First-principles data

- GaAlS2Se [Cm], (010) surface, 7.5 Å film: DFT-PBEsol surface energy γ 0.38 J m-2
- Nb4Ir5Zn [P4/mmm], (101) surface, 8.5 Å film: DFT-HSE06 (remark: doubtful: it includes the strain energy of another functional's geometry) surface energy γ 2.87 J m-2
- MgZr2Au3 [P4/mmm], (101) surface, 11.9 Å film: vdW-DF3-opt2 (remark: doubtful: it includes the strain energy of another functional's geometry) surface energy γ 1.69 J m-2
- RbMnVBr6 [P312], (11-20) surface, 13.3 Å film: vdW-DF-cx (remark: doubtful: it includes the strain energy of another functional's geometry) surface energy γ 0.24 J m-2
- Mg2GaGe [P2_1/m], (010) surface, 6.0 Å film: r2SCAN+SOC (remark: doubtful: it includes the strain energy of another functional's geometry) surface energy γ 0.81 J m-2
- Zr2AuAg [I4/mmm], (100) surface, 8.5 Å film: r2SCAN+SOC (remark: doubtful: it includes the strain energy of another functional's geometry) surface energy γ 1.51 J m-2
- In5GaAs2Sb4 [C2], (100) surface, 20.1 Å film: DFT-r2SCAN surface energy γ 0.45 J m-2
- AgAl [P4/mmm], (100) surface, 12.8 Å film: HISS (remark: doubtful: it includes the strain energy of another functional's geometry) surface energy γ 0.89 J m-2
- WNi3 [P6_3/mmc], (10-10) surface, 8.7 Å film: DFT (LDA) (remark: doubtful: it includes the strain energy of another functional's geometry) surface energy γ 2.52 J m-2
- Hf3TaNi2 [Fmm2], (110) surface, 4.4 Å film: r2SCAN+rVV10 (remark: doubtful: it includes the strain energy of another functional's geometry) surface energy γ 2.42 J m-2
- cobaltite (CoAsS), (010) surface, 16.5 Å film: DFT (LDA) (remark: doubtful: it includes the strain energy of another functional's geometry) surface energy γ 1.65 J m-2
- HfV6Ge6 [P6/mmm], (10-11) surface, 11.7 Å film: PET-MAD-S 1.6 (machine-learned potential) surface energy γ 2.02 J m-2
- WRu2Zn [Fm-3m], (110) surface, 4.3 Å film: vdW-DF3-opt1 (remark: doubtful: it includes the strain energy of another functional's geometry) surface energy γ 2.59 J m-2
- SnAs [I4mm], (100) surface, 4.0 Å film: DFT-r2SCAN surface energy γ 0.54 J m-2
- Mg5Zr4 [I4/mmm], (101) surface, 7.6 Å film: DFT-r2SCAN surface energy γ 1.44 J m-2
- In2AlNAs2 [P3m1], (11-20) surface, 7.9 Å film: PET-MAD-S 1.6 (machine-learned potential) surface energy γ 0.54 J m-2